Computed values

Within hybrid DFT (HSE06), the nitrogen–tantalum complex (N_i–Ta_Hf) in baddeleyite-type hafnium(IV) oxide (charge +1, spin 1/2, about C1 symmetry, nucleus: Ta with 7 O at 2.00 to 2.27 Å and 1 N at 2.10 Å, part of the defect, 2.1 Å from the atom with the most spin) (remark: transition-metal guests' couplings missed their lab check; this charge is never the stable one; the PAW potential made test molecules' isotropic parts too large; the isotropic part lacks core polarization; in a test radical the isotropic part was over 25% off the all-electron value) is found to have a ¹⁸¹Ta isotropic hyperfine constant a of -34.9 MHz.
The tantalum–nitrogen complex (Ta_Zr–N_O) in monoclinic zirconium(IV) oxide (No. 14) (charge -1, spin 1/2, on the O site with 4 Zr at a mean 2.21 Å, about C1 symmetry, nucleus: Ta with 6 O at 2.06 to 2.26 Å and 1 N at 2.11 Å, part of the defect and with the most spin) was studied in DD-PBE0 on HSE06 geometries (remark: transition-metal guests' couplings missed their lab check; much of the isotropic part may be the PAW potential's error; the PAW potential made test molecules' isotropic parts too large; the orbital term is left out, and may be large; the isotropic part lacks core polarization), where its ¹⁸¹Ta isotropic hyperfine constant a equals -431 MHz.